First-principles data

| compound | case | method | remark | result |
|---|---|---|---|---|
| the aqueous equilibrium [Ti(C2O4)(OH)2(H2O)2] + C2H2O4 ⇌ [Ti(C2O4)2(H2O)3] + H2O | ligand, in any protonation state: oxalate | DLPNO-CCSD(T)/CBS//B3LYP-D4 plus ωB97M-V/SMD solvation with no outer waters | not checked against measurements, and ωB97M-V/SMD's mean absolute error on binding constants is 9.3 log units | log10 of the equilibrium constant at 25 °C 1.0 |
| aqueous complexation reaction [TiO(H2O)5]2+ + C9H7NO = [TiO(C9H7NO)(H2O)4]2+ + H2O | ligand, in any protonation state: 8-hydroxyquinolinate | ωB97M-V/SMD//B3LYP-D4 with no outer waters | not checked against measurements, and ωB97M-V/SMD's mean absolute error on binding constants is 9.3 log units | log10 of the equilibrium constant at 25 °C 3.1; standard Gibbs energy of reaction at 25 °C -17.7 kJ/mol |
| aqueous complexation reaction [Hf(OH)2(H2O)6]2+ + C2H6O2 = [Hf(C2H5O2)(OH)(H2O)6]2+ + H2O | ligand, in any protonation state: ethylene glycol | PBE0-D3(BJ)/SMD//B3LYP-D4 with no outer waters | not checked against measurements, and ωB97M-V/SMD's mean absolute error on binding constants is 9.3 log units | log10 of the equilibrium constant at 25 °C 0.7 |
| aqueous complexation of [Zr(C2H3O2)(OH)(H2O)5]²⁺ by C2H4O2 yielding [Zr(C2H3O2)2(H2O)4]²⁺ + 2 H2O | ligand, in any protonation state: acetate | LC-ωPBE-D3(BJ)/SMD//B3LYP-D4 with no outer waters | not checked against measurements, and ωB97M-V/SMD's mean absolute error on binding constants is 9.3 log units | log10 of the equilibrium constant at 25 °C 2.8 |